Computed values

SnGeSi4 (P-1) | DFT-PBEsol | first-shell Ge bond distance (max.) 2.635 angstrom
Ge3SiO8 (C2/m), -1.6% uniaxial strain along [001] | DFT-r2SCAN | first-shell Ge bond distance (max.) 1.905 angstrom | average Poisson strain 0.501 %
monoclinic GeSi2N4 (#11), -1% uniaxial strain along [010] | DFT-PBEsol | first-shell Ge bond distance (max.) 1.850 angstrom | average Poisson strain 0.195 %
AgCu2Ge (Pm), -4.5% uniaxial strain along [010] | DFT-r2SCAN | first-shell Ge bond distance (max.) 3.241 angstrom | average Poisson strain 2.375 %
monoclinic Ge8SSe4Te3 (#6), +1.5% uniaxial strain along [010] | rev-vdW-DF2 | first-shell Ge bond distance (max.) 3.113 angstrom | average Poisson strain -0.535 %
orthorhombic CoNiGeSi (#31) | DFT (LDA) | first-shell Ge bond distance (max.) 2.689 angstrom
orthorhombic W3Hf5Si6Ge2 (#25), +1.2% uniaxial strain along [010] | DFT-PBEsol | first-shell Ge bond distance (max.) 3.188 angstrom | average Poisson strain -0.573 %
monoclinic ordered Sn0.0625Ge0.1875Si0.75 (#8), +0.8% biaxial strain in the (100) plane | DFT-PBEsol | first-shell Ge bond distance (max.) 2.449 angstrom | strain component in the direction normal to (100) -0.506 %